At the r²SCAN level, Cu3Pt4Mn (I4/mmm) shows a magnetic moment of 0.0 μ_B/atom.
According to r²SCAN, GaTi5Sb3 (P63/mcm) has a magnetic moment of 0.0 μ_B/atom.